## splitting of a free FeI(CO)3 molecule into neutral Fe(CO)3 and I fragments
B2GP-PLYP-D3(BJ)//ωB97X-D3(BJ) results
remark: not checked against measurements; a ground state's spin is unsure; spin-contaminated
ΔE_diss(0 K): 2.61 eV

## pair of neutral Ge and Ir atoms in vacuum, energies in the center-of-mass system, collision at zero impact parameter, lowest state found
scalar-relativistic r2SCAN results
remark: not checked against measurements; lacks spin-orbit coupling, which matters here
closest-approach distance at 1 eV: 1.711 Å
closest-approach distance at 3 eV: 1.662 Å
closest-approach distance at 10 eV: 1.543 Å
closest-approach distance at 30 eV: 1.367 Å
closest-approach distance at 100 eV: 1.131 Å

## Br-covered Al(110) at a coverage of 2.2 Br atoms/nm², starting from the clean surface, simulation cell with a 0.90 nm² cross-section parallel to the surface
r2SCAN+rVV10 results
average Bader charge, before surface modification, on surface Al atoms that receive 1 added Br: -0.07 e
mean Bader charge of surface Al bonded to 1 added Br, after modification: 0.74 e
mean Al–Al back-bond length before modification, for back bonds that stay intact, surface Al bonded to 1 of the added Br: 2.789 Å
average backbond length to Al after the modification for surface Al bound to 1 of the added Br (intact backbonds only): 2.846 Å

## the reaction cyclo[C(CC)CCHCHCH]* → cyclo[CCCHCHCH]* + C2* on Al/Ir-terminated IrAl(110)
r2SCAN+rVV10//rev-vdW-DF2 results
remark: not checked against measurements
reaction energy E_rxn, non-interacting separate adsorbates: 0.23 eV

## Ti-substituted Pca2₁ ZrO2, 6.25% of cation sites, film constrained in plane to the (001) net of the polar phase, biaxially strained by 0%, own lowest-energy orientation, alloy modeled by one Zr30Ti2O64 SQS
r2SCAN+rVV10 results
average volume per cation: 33.62 Å³
(σxx + σyy)/2 with z along the plane normal, tensile positive: -0.1 GPa

## hydroxyl-terminated α-Al2O3(0001) (15.3 μ-OH/nm²), band of the bend of OH bonded to two Al (the 3rd highest in wavenumber of 4 such; 2 modes per cell) at the reacting site before the step O-H* + SiMe3Cl → O-SiMe3* + HCl, cell covering 1.4 square nanometres
DFT-PBEsol results
remark: not checked against measurements; less sure, as it couples to atoms that were held
IR intensity per cell with the field normal to the surface: 5.1 km/mol

## sinoite (Si2ON2), tantalum on the silicon site
DFT-r2SCAN results
remark: this charge state isn't settled
nearest-neighbour Ta–O distance, charge state -4: 1.90 Å
displacement of Ta from the lattice site in charge state -4: 0.84 Å

## gaseous Mo(CO)4(NH3), name: amminetetracarbonylmolybdenum
ωB97M-V//ωB97X-D3(BJ) results
RMS radius of the excess-electron orbital in the relaxed anion: 2.3 Å

## gaseous InMe2(NSi2H6), name: (disilylamido)dimethylindium
ωB97M-V without VV10//ωB97X-D3(BJ) results
remark: not checked against measurements
mean static electronic polarisability: 18.0 Å³

## HfOsP (space group #189), r2SCAN-relaxed structure
DFT-r2SCAN results
average Fermi velocity: 3.39 ×10⁵ m/s

## hydrogenated amorphous silicon carbonitride (SiCN:H) with 21% H (modelled as Si46N32C26H28), reaction Si-C + HF → Si-F + H-C of one molecule with one Si-C bond, at one 1.91 Å bond picked for a low product, with the attacked Si bonded to 2 N and 2 C, and the leaving C to 1 H and 3 Si at angles of 84°, 114° and 122° to the bond, in the product
r2SCAN+rVV10 results
remark: the glass is a bond-switching model
d(Si–C) between the attacked and leaving atoms: 3.23 Å
d(Si–F) between the attacked atom and the F from the molecule: 1.63 Å
separation of the migrating hydrogen from the molecule-derived fluorine: 2.06 Å
r(leaving C···transferred H): 1.08 Å

## gas-phase abstraction reaction of H atoms with SiH2Cl2 to give SiH2Cl and HCl
PW6B95-D3(BJ)//ωB97X-D3(BJ) results
remark: the same calculation in ωB97M-V missed its lab check on activation energies; part of the path wasn't followed, so the barrier may be higher
Δ‡H at 298 K (doublet PES, referenced to separated reactants): 40.4 kJ mol⁻¹